When 4H-elemental silver in P63/mmc, no. 194 is calculated with GFN1-xTB (tight binding), the relative total energy (R-3m phase taken as zero) is 0.40 meV per atom.

We ran vdW-DF-cx on SnGeO3 in C2/m, no. 12 (biaxially strained by +1.5% in the (001) plane, cell otherwise fixed) and found that its calculated energy gap is 0.66 eV.

We ran r2SCAN on Sr2TaSnO6 in P4/mmm, no. 123 (under 5 GPa) and found that its a-axis length is 5.705 Å, its lattice parameter c is 4.022 Å, its ρ_calc is 7.240 g/cm^3 and its average nearest-neighbor distance is 2.178 Å.

We ran PBEsol on a sheet of cadmium(II) iodide (biaxially strained in plane by +1.6%) and found that its calculated energy gap is 2.50 eV.